1. a-HfO₂ slab with 6.7 surface OH per nm², reaction O-H* + SiMe2(C2H4CF3)(NMe2) → O-SiMe2(C2H4CF3)* + HNMe2 (SiMe2(C2H4CF3)(NMe2) = (dimethylamino)dimethyl(3,3,3-trifluoropropyl)silane), 1.19 nm² of surface per supercell: optB88-vdW//r²SCAN+rVV10 (remark: r2SCAN+rVV10 missed its lab check on barriers; a higher saddle may lie on the way; one patch of a glass that a learned potential made) activation barrier (from the adsorbed state) 0.87 eV, transition-state energy (relative to the separated reactants) -0.56 eV